| formula | space group | system | method | remark | result |
|---|---|---|---|---|---|
| HfZrTi₂Si₈ (hafnium zirconium titanium silicide) | #38 | biaxial ε_∥ = +1%, (001) plane | DFT (r2SCAN) | - | longest distance from Ti to its first shell of neighbours 2.787 Å; strain normal to the (001) plane -0.754 % |
| AgCuCl₂ (silver copper chloride) | #160 | under 3 GPa | DFT (PBEsol) | - | theoretical smallest direct gap 0.646 eV |
| SiGa | F-43m | - | DFT (PBEsol) | - | energy of formation 0.32 eV/atom |
| SrAlSiH | #156 | same cell size and shape as SrAlGeH | DFT (PBEsol) | - | theoretical smallest direct gap 1.232 eV |
| Pb4SnS5 | I4/mmm | at 8 GPa | r2SCAN+rVV10 | - | volume 23.2 Å³/atom |
| MnCdO₂ (manganese cadmium oxide) | #123 | - | RPBE | not the ground state; doubtful: it includes the strain energy of another functional's geometry | energy of formation -0.96 eV/atom |
| CaPbZr₂O₆ (calcium lead zirconium oxide) | #25 | under 2.5 GPa | DFT (PBEsol) | - | mean electron mass 0.89 m_e |
| Ti₆GaSb (titanium gallium antimonide) | #187 | - | DFT (r2SCAN) | - | volume 17.0 Å³/atom |